Simulation summary

We ran r2SCAN+rVV10 on melt-quenched amorphous Si-C-H (33 at.% C and 14 at.% H, balance Si, mass density 2.418 g cm⁻³) (remark: a learned potential made the glass) and found that its Young's modulus (Y) is 158 GPa, its average bond length d$_{avg}$ is 2.017 Å, its E$_{form}$ is 0.194 eV per atom and its hydrostatic pressure is -2.0 GPa.
When amorphous indium tin zinc oxide (Sn/(In+Sn+Zn) = 0.32, Zn/(In+Sn+Zn) = 0.23) is calculated with r2SCAN with HSE06's shift (remark: a learned potential made the glass), the refractive index n at λ = 633 nm is 2.128.
We ran r2SCAN with HSE06's shift on amorphous SiCNH (atomic ratio Si:C:N:H = 45:18:21:16, density 2.093 g/cm³) (remark: a learned potential made the glass; this method failed a lab check: refractive index) and found that its refractive index n at λ = 633 nm is 2.258.
We ran r²SCAN on amorphous Ga$_{0.16}$Si$_{0.16}$Te$_{0.68}$O$_{1.92}$ (remark: a learned potential made the glass) and found that its static dielectric constant ε$_0$ is 15.9.
We ran r2SCAN+rVV10 on amorphous Se$_{0.7}$Ga$_{0.23}$Sb$_{0.07}$ (remark: a learned potential made the glass) and found that its volumetric mass density is 4.694 g/cm^3, its Young's modulus (Y) is 22.0 GPa, its average bond length d$_{avg}$ is 2.462 Å and its E$_{form}$ is -0.344 eV per atom.
When amorphous Zn73Ge27 oxide is calculated with r2SCAN+rVV10 (remark: a learned potential made the glass), the volumetric mass density is 5.221 g/cm^3, the Young's modulus (Y) is 86.4 GPa, the cation coordination number (mean) is 4.29, the average bond length d$_{avg}$ is 1.934 Å and the E$_{form}$ is -1.65 eV per atom.
When amorphous Te$_{0.58}$Ge$_{0.24}$As$_{0.1}$Se$_{0.08}$ is calculated with r2SCAN with HSE06's shift (remark: a learned potential made the glass; this method failed a lab check: Tauc gap, between like materials), the calculated E$_{Tauc}$ is 0.584 eV.
We ran r2SCAN with HSE06's shift on amorphous Zr$_{0.61}$Al$_{0.31}$Hf$_{0.08}$O$_{1.85}$ (remark: a learned potential made the glass) and found that its calculated E$_{Tauc}$ is 5.22 eV and its refractive index n at λ = 633 nm is 2.066.
When amorphous Al$_{0.59}$Y$_{0.28}$Zr$_{0.13}$O$_{1.57}$ is calculated with r²SCAN (remark: a learned potential made the glass), the static dielectric constant ε$_0$ is 13.0.
When amorphous Ta$_{0.52}$Ge$_{0.26}$Ti$_{0.22}$O$_{2.26}$ is calculated with r²SCAN (remark: a learned potential made the glass), the static dielectric constant ε$_0$ is 14.6.
We ran r²SCAN on amorphous La50Si50 oxide (remark: a learned potential made the glass) and found that its E$_{form}$ is -3.363 eV per atom.
When amorphous Ta85Ge10Si5 oxide is calculated with r²SCAN (remark: a learned potential made the glass), the static dielectric constant ε$_0$ is 16.4.
When amorphous indium zinc tin oxide (Zn/(In+Zn+Sn) = 0.38, Sn/(In+Zn+Sn) = 0.12) is calculated with r2SCAN with HSE06's shift (remark: a learned potential made the glass), the refractive index n at λ = 633 nm is 2.139.
When amorphous Zr$_{0.49}$Hf$_{0.27}$La$_{0.24}$O$_{1.88}$ is calculated with r2SCAN with HSE06's shift (remark: a learned potential made the glass), the calculated E$_{Tauc}$ is 5.23 eV and the refractive index n at λ = 633 nm is 2.148.
We ran r2SCAN+rVV10 on amorphous Zn$_{0.5}$Al$_{0.28}$Mg$_{0.22}$O$_{1.14}$ (remark: a learned potential made the glass) and found that its volumetric mass density is 4.265 g/cm^3, its Young's modulus (Y) is 112 GPa, its cation coordination number (mean) is 4.29, its average bond length d$_{avg}$ is 1.938 Å and its E$_{form}$ is -2.36 eV per atom.
We ran r²SCAN on amorphous aluminum lanthanum oxynitride (Al$_{0.67}$La$_{0.33}$O$_{0.782}$N$_{0.479}$) (remark: a learned potential made the glass) and found that its static dielectric constant ε$_0$ is 16.7.
When amorphous In$_{0.32}$Zn$_{0.31}$Sn$_{0.24}$Zr$_{0.13}$O$_{1.53}$ is calculated with r2SCAN+rVV10 (remark: a learned potential made the glass), the volumetric mass density is 6.325 g/cm^3, the Young's modulus (Y) is 113 GPa, the cation coordination number (mean) is 5.42, the average bond length d$_{avg}$ is 2.091 Å and the E$_{form}$ is -2.00 eV per atom.
We ran r²SCAN on amorphous Fe$_{0.62}$Co$_{0.21}$Zr$_{0.17}$ (remark: a learned potential made the glass) and found that its volumetric mass density is 7.695 g/cm^3, its average coordination number is 12.6, its average bond length d$_{avg}$ is 2.681 Å and its E$_{form}$ is 0.0232 eV per atom.
When amorphous Te$_{0.58}$Ge$_{0.32}$Se$_{0.1}$ is calculated with r2SCAN+rVV10 (remark: a learned potential made the glass), the volumetric mass density is 5.228 g/cm^3, the Young's modulus (Y) is 20.8 GPa, the average coordination number is 2.70, the average bond length d$_{avg}$ is 2.634 Å and the E$_{form}$ is 0.0229 eV per atom.
We ran r2SCAN with HSE06's shift on amorphous In$_{0.56}$Sn$_{0.2}$Mg$_{0.19}$Si$_{0.05}$O$_{1.53}$ (remark: a learned potential made the glass) and found that its refractive index n at λ = 633 nm is 2.014.
We ran a learned potential on amorphous Te$_{0.533}$Ge$_{0.18}$Se$_{0.117}$Si$_{0.11}$As$_{0.06}$ and found that its volumetric mass density is 4.744 g/cm^3, its total atom concentration is 29.18 atoms/nm³ and its average coordination number is 2.692.
When amorphous Ge45Se39Te16 is calculated with r2SCAN with HSE06's shift (remark: a learned potential made the glass; this method failed a lab check: Tauc gap, between like materials), the calculated E$_{Tauc}$ is 0.854 eV.
We ran r²SCAN on amorphous Zn$_{0.5}$Ga$_{0.41}$Hf$_{0.09}$O$_{1.3}$ (remark: a learned potential made the glass) and found that its static dielectric constant ε$_0$ is 13.4.
When amorphous aluminum strontium oxynitride (Al$_{0.88}$Sr$_{0.12}$O$_{0.705}$N$_{0.49}$) is calculated with r²SCAN (remark: a learned potential made the glass), the static dielectric constant ε$_0$ is 10.1.